Computed values

Crystal; Symmetry; System; measured; Method; E_vac − E_CBM [eV]
alpha-CdSO4; Pmn21; (100) surface, 16.3 Å film; -; DFT-PBE; 4.6
InSb; -; (1 1 0) slab, 14.1 Å thick; electron affinity 4.59 eV (single crystal, (110) face, photoelectric threshold minus gap); PBE+D3(BJ); 4.1